compound  space group  method  remark  energy of formation [eV/atom]  experimental value
AgLa3N3  #123  PBEsol  -  -1.12  -
Zn2CaBaSi2  #164  LAK  doubtful: it includes the strain energy of another functional's geometry  -0.42  -
Os2N  #194  LDA  -  0.52  -
Cd5S3Se2  #71  r²SCAN  doubtful: it includes the strain energy of another functional's geometry  -0.69  -
Sc3In2P2N3  #12  r2SCAN+D3(BJ)  -  -0.97  -
GaCuCaBa  #160  PET-OMat-S (machine-learned potential)  -  -0.23  -
La2Ni8PtSi  Immm  SevenNet-0 (machine-learned potential)  -  -0.51  -
PbNa2Cl4  #65  r²SCAN  -  -1.75  -
Pd2NiIr3Sc6  #65  HSE06  -  -1.05  -
ZnSiN2  #160  LDA  doubtful: it includes the strain energy of another functional's geometry  -0.98  -
PbSnLi2Br6  #6  rev-vdW-DF2  -  -1.33  -
Ga2BaAs2  #166  PBEsol  -  -0.62  -
CoMnTiHf  #99  r²SCAN  -  -0.21  -
As2Se3  P-3m1  r2SCAN+D3(BJ)  -  -0.10  As2Se3 (phase not stated): formation enthalpy -102.51 kJ/mol, or -0.21249 eV/atom (single crystal, 298.15 K)
Cu2NbZrSi4  #99  r2SCAN+SOC  -  -0.50  -
KCs2Cl3  #164  PBEsol  -  -1.99  -